DFT results

We ran HSE06 on r²SCAN geometries on an O atom (bonded to 2 In and 2 Zn; 2.76 Å from the defect) at interstitial H (charge -1; as a hydroxyl; nearest metals In at 2.5 Å, Zn at 2.7 Å, In at 2.7 Å, In at 2.8 Å and Zn at 3.1 Å) in amorphous In-Ga-Zn oxide (In:Ga:Zn = 3:1:1) (remark: such values missed their lab check; a learned potential made the glass; it may ionize in a larger cell; metals trap two of the electrons, and in HSE06 such forms are almost never as stable as charge +1) and found that its ¹⁷O quadrupolar coupling constant C_Q is 1.94 MHz.